When a neutral Zn vacancy defect (Vac_Zn) (site 2 of 4) in MgS3Zn2 in Cm (36-atom cell) is calculated with GGA-PBE, the average outward relaxation of the first-neighbor shell around the defect is 0.091 Å and the largest host-atom relaxation distance is 0.140 Å.
When a (11-20)-oriented surface of CaGeSi in R3m (9.8 Å film) is calculated with r²SCAN, the surface energy per unit area is 1.02 J/m2.
When MgCdGe2As4 in I-4 is calculated with GGA-PBE, the density is 4.661 g/cm^3, the avg. NN distance rNN is 2.523 Å, the lattice parameter a is 6.034 Å, the length of lattice vector c is 11.38 Å, the average distance from Cd to its 4 nearest neighbors is 2.679 Å and the average distance from Mg to its 4 nearest neighbors is 2.634 Å.
When a Cd atom occupying a Bi lattice site (Cd_Bi) (6-fold site) in Bi2FeLaO6 in R3 (1 in 6) is calculated with r²SCAN (remark: doubtful: it includes the strain energy of another functional's geometry), the ΔE_sub is 0.79 eV.
We ran GGA-PBEsol on a sheet of Bi2BrCl4I (remark: doubtful) and found that its IP is 7.27 eV.
We ran HSE06+D3(BJ) on a neutral N vacancy (site 4 of 4) in Al2TaNbN4O2 in P1 (30-atom cell) (remark: doubtful) and found that its calculated maximum bandgap in the neighbourhood of the Fermi energy is 1.518 eV.
We ran GGA-PBEsol on Lu3InAl4O12 in R3 and found that its formation enthalpy is -3.11 eV/atom.
We ran PET-MAD-S 1.6 (machine-learned potential) on ordered PbS0.5Se0.5 in P3m1 and found that its Voigt–Reuss–Hill shear modulus is 21.47 GPa, its aggregate Young's modulus Y (VRH) is 47.64 GPa, its elastic stiffness coefficient c11 is 60.01 GPa, its elastic stiffness coefficient c12 is 22.02 GPa, its elastic stiffness coefficient c13 is 6.08 GPa and its elastic stiffness coefficient c33 is 22.44 GPa.